Simulation summary

optB86b-vdW run on parallel bilayer of BN midway between Ab Bc and Ab Ca stacking, layers pressed together at 4 GPa, registry given from bottom to top, anions as capital letters (remark: not checked against measurements; sensitive to the choice of valence shells) finished: energy (enthalpy) relative to Ab Bc stacking = 9.24 meV per unit cell, interlayer distance between facing atomic planes = 3.055 angstrom